{"formula": "Rb3KNa2Bi2", "sg": "P3m1, no. 156", "xc": "r2SCAN+SOC", "calculated energy gap between occupied and unoccupied states [eV]": 0.000}
{"formula": "Ge3Si2C(11-20) slab", "sg": "P3m1, no. 156", "case": "film thickness 5.5 Å", "xc": "r2SCAN+rVV10", "vacuum work function [eV]": 4.83}
{"formula": "Na2LiCoH6", "sg": "P-3m1, no. 164", "xc": "r2SCAN+rVV10", "mean atomic volume [Å^3/atom]": 10.2}
{"formula": "Ga2SiS", "sg": "I-42d", "case": "Sb substituting for Si, 25% Sb", "xc": "PBEsol+D3", "calculated max. energy gap near EF [eV]": 1.095, "calculated energy gap between occupied and unoccupied states [eV]": 0.000}
{"formula": "SnPb3Se2Te2", "sg": "Imm2", "xc": "HSE", "remark": "doubtful: it includes the strain energy of another functional's geometry", "E_mix (ref. Pb2SeTe and Sn2SeTe, both I41/amd) [meV/atom]": 2.978}
{"formula": "Y4Co3Zn", "sg": "Pmm2, no. 25", "xc": "r²SCAN", "density of electronic states g(E) within roughly 0.4 eV on either side of the Fermi level [states/eV per atom]": 0.795, "DOS spin polarization near EF [%]": -25.33, "largest single-site spin moment (m_max) [μB]": 1.580}
{"formula": "Ga3AlAsSb3", "sg": "P1, no. 1", "case": "germanium substituting for antimony (site 2 of 3), 1 out of 12", "xc": "r2SCAN+rVV10+SOC", "remark": "doubtful: it includes the strain energy of another functional's geometry", "energy of substitution [eV]": 0.70}
{"formula": "InGa7Te2Se6", "sg": "P1", "case": "neutral Se vacancy (site 5 of 6), 32-atom cell", "xc": "HSE06+D3(BJ)", "calculated max. energy gap near EF [eV]": 1.081, "calculated energy gap between occupied and unoccupied states [eV]": 1.081}
{"formula": "Sc2HfCu(110) slab", "sg": "P4/mmm, no. 123", "case": "film thickness 4.4 Å", "xc": "r2SCAN+SOC", "density of electronic states g(E) within roughly 0.2 eV on either side of the Fermi level [states/eV per atom]": 1.172}
{"formula": "Ga3Al2N4P", "sg": "Cm", "case": "Pb substituting for Ga (next to 4 N), 1 in 9", "xc": "PET-OMat-S (machine-learned potential)", "energy of substitution [eV]": 3.60}
{"formula": "PdAgO2", "sg": "P2/m", "case": "neutral Pd vacancy (4-fold site), 24-atom cell", "xc": "r²SCAN", "average outward breathing displacement of the defect's nearest neighbours [Å]": 0.156, "maximum atomic displacement in the host lattice [Å]": 0.769}
{"formula": "ordered Zr0.5Ti0.5O2(001) slab", "sg": "C2/m, no. 12", "case": "film thickness 7.2 Å", "xc": "GGA-PBEsol", "VBM depth below vacuum [eV]": 6.24}
{"formula": "SnTiNb2S8", "sg": "C2, no. 5", "xc": "r2SCAN+D3(BJ)", "cell length a [Å]": 11.48, "cell parameter along the b axis [Å]": 7.112, "lattice parameter c [Å]": 6.076}
{"formula": "Cs4Pb2Cl4I3Br", "sg": "Amm2, no. 38", "xc": "HSE", "enthalpy of formation [eV/atom]": -1.60}
{"formula": "chalcopyrite ZnSnAs2", "sg": "I-42d", "case": "Ag substituting for Zn, 1 in 8", "xc": "rev-vdW-DF2", "remark": "doubtful: it includes the strain energy of another functional's geometry", "energy of substitution [eV]": 1.19}
{"formula": "ordered CdSe0.25Te0.75", "sg": "Amm2, no. 38", "xc": "PBE0@PBE", "calculated band gap Eg [eV]": 1.80}
{"formula": "Au2In2Bi", "sg": "Cmc21, no. 36", "xc": "N12", "density of electronic states g(E) within roughly 0.2 eV on either side of the Fermi level [states/eV per atom]": 0.321}
{"formula": "NbWS2Se2", "sg": "Cm, no. 8", "case": "arsenic substituting for sulfur (site 3 of 4), 1 out of 8", "xc": "HSEsol", "density of electronic states g(E) within roughly 0.4 eV on either side of the Fermi level [states/eV per atom]": 0.302}
{"formula": "ZnInPS", "sg": "R3m", "case": "(11-20) surface, 16.0 Å film", "xc": "HSE", "calculated lowest direct bandgap [eV]": 2.137}
{"formula": "Pt3NiO8", "sg": "R-3m, no. 166", "xc": "rVV10", "bulk modulus B [GPa]": 82}
{"formula": "Au3Sb2(11-20) slab", "sg": "R-3m, no. 166", "case": "film thickness 7.9 Å", "xc": "DFT-LDA", "vacuum work function [eV]": 5.02}
{"formula": "V10Mo", "sg": "C2/m, no. 12", "xc": "PET-MAD-S 1.6 (machine-learned potential)", "remark": "without LO-TO splitting", "highest Γ-point phonon frequency [cm⁻¹]": 248}
{"formula": "Zr3RhN", "case": "(110) slab, film thickness ~9 Å, plane indexed on the ordered lattice", "xc": "OFR2", "vacuum work function [eV]": 3.27}
{"formula": "Au2Ag", "sg": "Fddd", "case": "Mg substituting for Ag, 1 in 8", "xc": "r²SCAN", "energy of substitution [eV]": -1.29}
{"formula": "Zr2TiNb2N5", "sg": "I4mm", "case": "Se substituting for N (next to 2 Nb and 4 Zr), 1 in 25", "xc": "GGA-PBEsol", "density of electronic states g(E) within roughly 0.4 eV on either side of the Fermi level [states/eV per atom]": 0.423}
{"formula": "ordered PtS0.5Se1.5", "case": "two-dimensional structure", "xc": "MVS", "remark": "doubtful", "EA [eV]": 4.71}
{"formula": "Mn2Co2SiGe(11-20) slab", "sg": "P-6m2, no. 187", "case": "film thickness 6.0 Å", "xc": "vdW-DF2", "density of electronic states g(E) within roughly 0.2 eV on either side of the Fermi level [states/eV per atom]": 1.050, "DOS spin polarization near EF [%]": -0.51, "largest single-site spin moment (m_max) [μB]": 2.445}
{"formula": "ordered In0.6Al0.4Sb", "sg": "I-4m2, no. 119", "xc": "HSE12s", "calculated band gap Eg [eV]": 1.02}
{"formula": "FeBi2SnO6(010) slab", "sg": "P21/c, no. 14", "case": "film thickness 12.0 Å", "xc": "SevenNet-0 (machine-learned potential)", "E_surf [J/m^2]": 0.59}
{"formula": "Nb3WMo6", "sg": "P21/m, no. 11", "xc": "HSE", "density of electronic states g(E) within roughly 0.4 eV on either side of the Fermi level [states/eV per atom]": 0.420}
{"formula": "TaPd6Cu5", "sg": "Cmmm, no. 65", "xc": "vdW-DF3-opt1", "remark": "doubtful: it includes the strain energy of another functional's geometry", "enthalpy of formation [eV/atom]": -0.25}
{"formula": "HgZn3SSe3", "sg": "Cm, no. 8", "xc": "r2SCAN+SOC", "calculated band gap Eg [eV]": 0.96}